Computed values

formula	case	functional	minimum non-bonding separation of adsorbate H from surface S [Å]	largest Ru-C bond length change, adsorbed minus free molecule [Å]
Ru(EtCp)2 adsorbed on a free monolayer of MoS2	coverage 0.72 × 10¹⁴ cm⁻², molecular state	r2SCAN+rVV10	2.79	-0.011